Calculated properties

Compound & Symmetry & Theory & Result \\
\hline
BaAg₂Te₂ & P1̄ & r²SCAN+rVV10 & electrons per atom (filled shells, Te 5p) 5.1; band centre from the valence band top (filled shells, Te 5p) -2.43 eV \\
Sr₃ZnRu₂O₉ & P3̄m1 & r2SCAN & electrons per atom (filled shells, Zn 3d) 9.9; band centre from the valence band top (filled shells, Zn 3d) -4.95 eV; electrons per atom (filled shells, Ru 4d) 5.6; band centre from the valence band top (filled shells, Ru 4d) -4.38 eV; electrons per atom (filled shells, O 2p) 5.1; band centre from the valence band top (filled shells, O 2p) -2.97 eV \\
Tl₃CmCl₆ & P2₁/c & r²SCAN+rVV10 & electrons per atom (filled shells, Tl 6s) 1.9; band centre from the valence band top (filled shells, Tl 6s) -3.05 eV; electrons per atom (filled shells, Tl 6p) 0.7; electrons per atom (filled shells, Cm 6d) 1.7; electrons per atom (filled shells, Cm 5f) 7.1; band centre from the valence band top (filled shells, Cm 5f) -1.63 eV \\
In₅IBr₄ & C2/m & r²SCAN+rVV10 & electrons per atom (filled shells, In 5s) 1.8; band centre from the valence band top (filled shells, In 5s) -3.47 eV; electrons per atom (filled shells, In 5p) 1.0; electrons per atom (filled shells, I 5p) 5.2; band centre from the valence band top (filled shells, I 5p) -2.65 eV; electrons per atom (filled shells, Br 4p) 5.3 \\
YRh₅As₂ & Immm & r2SCAN & electrons per atom (filled shells, As 4p) 3.4; band centre from the Fermi level (filled shells, As 4p) -5.08 eV \\
sillenite-type Bi₁₂TiO₂₀ & - & r2SCAN & electrons per atom (filled shells, Bi 6s) 1.7; band centre from the valence band top (filled shells, Bi 6s) -8.13 eV; electrons per atom (filled shells, Bi 6p) 1.4; band centre from the valence band top (filled shells, Bi 6p) -3.36 eV; electrons per atom (filled shells, Ti 3d) 2.1; band centre from the valence band top (filled shells, Ti 3d) -2.53 eV \\
HfZr₂Ni₂Rh₂As₄ & Pm & r2SCAN & electrons per atom (filled shells, Hf 5d) 3.0; band centre from the Fermi level (filled shells, Hf 5d) -3.00 eV; electrons per atom (filled shells, Zr 4d) 3.1; band centre from the Fermi level (filled shells, Zr 4d) -2.74 eV; electrons per atom (filled shells, Ni 3d) 8.9; band centre from the Fermi level (filled shells, Ni 3d) -2.16 eV \\
La5Cu4Ag & P4/mmm & r2SCAN & electrons per atom (filled shells, Ag 4d) 9.7; band centre from the Fermi level (filled shells, Ag 4d) -5.10 eV \\
LaPt₂Al₅ & Immm & r2SCAN & electrons per atom (filled shells, Al 3p) 2.1; band centre from the Fermi level (filled shells, Al 3p) -3.81 eV \\
Y₂Ga₈Al & P4/mmm & r2SCAN & electrons per atom (filled shells, Y 4d) 2.4; band centre from the Fermi level (filled shells, Y 4d) -2.93 eV; electrons per atom (filled shells, Ga 4s) 1.1; band centre from the Fermi level (filled shells, Ga 4s) -6.06 eV; electrons per atom (filled shells, Ga 4p) 1.9; band centre from the Fermi level (filled shells, Ga 4p) -3.49 eV \\
SrRhBi₃ & Pmn2₁ & r²SCAN+rVV10 & electrons per atom (filled shells, Rh 4d) 8.5; band centre from the Fermi level (filled shells, Rh 4d) -2.55 eV; electrons per atom (filled shells, Bi 6s) 1.8; band centre from the Fermi level (filled shells, Bi 6s) -11.19 eV; electrons per atom (filled shells, Bi 6p) 3.4; band centre from the Fermi level (filled shells, Bi 6p) -2.97 eV \\
Cs₂BH₄ & P2₁/m & r²SCAN+rVV10 & electrons per atom (filled shells, Cs 5p) 6.0; band centre from the Fermi level (filled shells, Cs 5p) -11.19 eV; electrons per atom (filled shells, B 2p) 2.8; band centre from the Fermi level (filled shells, B 2p) -5.96 eV; electrons per atom (filled shells, H 1s) 1.0; band centre from the Fermi level (filled shells, H 1s) -7.07 eV \\